First-principles data

orthorhombic AgTaO3 in Cmcm
functional: HSE06
net moment: 0.00 μB/atom

Sr2Ga3 in Cmcm
functional: r2SCAN
net moment: 0.00 μB/atom

rhombohedral Mg₂MnSnO₆ in R3
functional: r2SCAN
net moment: 0.00 μB/atom

rhombohedral Ba₃Lu₄O₉ in R3
functional: r2SCAN+rVV10
net moment: 0.00 μB/atom

rock-salt ScN in Fm-3m
functional: r2SCAN+rVV10
net moment: 0.00 μB/atom

monoclinic Sc₃SbS₂ in C2/c
functional: r2SCAN
net moment: 0.00 μB/atom

rhombohedral Y₂SbTe in R3̄m
functional: r2SCAN
net moment: 0.00 μB/atom

NaAg6Al6 in Immm
functional: r2SCAN
net moment: 0.00 μB/atom

hexagonal Pt₂Si₃ in P6₃/mmc
functional: r2SCAN
net moment: 0.00 μB/atom

rhombohedral BaBi₃O₆ in R3̄
functional: r2SCAN+rVV10
remark: the magnetic order is undecided
net moment: 0.10 μB/atom

Ni24Pt5 in I-43m
functional: r2SCAN
net moment: 0.67 μB/atom

hexagonal FeCoAs in P6̄2m
functional: r2SCAN
remark: the magnetic order is undecided
net moment: 0.00 μB/atom

NdInO₃ perovskite
functional: r2SCAN
remark: 4f moments left out
net moment: 0.00 μB/atom

chalcopyrite InGaP2 in I-42d
functional: r2SCAN+rVV10
net moment: 0.00 μB/atom

monoclinic Ag₅Au₄Zn₂ in P2/m
functional: r2SCAN
net moment: 0.00 μB/atom

CdAuO2 in P-1
functional: HSE06
net moment: 0.00 μB/atom

orthorhombic GaSiP in Imm2
functional: r2SCAN+rVV10
net moment: 0.00 μB/atom

cubic double perovskite Sr₂AlTaO₆
functional: r2SCAN0
net moment: 0.00 μB/atom

orthorhombic EuTm₂O₄ in Pnma
functional: r2SCAN
remark: 4f moments left out; the magnetic order is undecided
net moment: 0.00 μB/atom

monoclinic CaC₂-III
functional: HSE06
net moment: 0.00 μB/atom

hexagonal La₅Sn₃ in P6₃/mcm
functional: r2SCAN+rVV10
net moment: 0.36 μB/atom

orthorhombic Sc₃P in Pnma
functional: r2SCAN+rVV10
net moment: 0.00 μB/atom

orthorhombic PbSc₂Te₄ in Pnma
functional: r2SCAN+rVV10
net moment: 0.00 μB/atom

K2SeO4 in P21/c
functional: r2SCAN+rVV10
net moment: 0.00 μB/atom

rhombohedral Zr₃ON in R3̄
functional: r2SCAN
net moment: 0.00 μB/atom

Zr4Al2S in C2/m
functional: r2SCAN
net moment: 0.00 μB/atom

rhombohedral Ba₂Zr₇O₁₆ in R3̄
functional: r2SCAN
net moment: 0.00 μB/atom

monoclinic Cd₂Sn₂AsP₃ in C2
functional: r2SCAN
net moment: 0.00 μB/atom

tetragonal Ra₃Sc₂O₅I₂ in I4/mmm
functional: HSE06+D3
net moment: 0.00 μB/atom

orthorhombic Pt₂InGa in Pmmn
functional: r2SCAN
net moment: 0.00 μB/atom

tetragonal Sr₈Bi₅I in I4̄
functional: r2SCAN+rVV10
net moment: 0.00 μB/atom

monoclinic TlMn₂S₄ in P2/m
functional: HSEsol
remark: the magnetic order is undecided
net moment: 1.00 μB/atom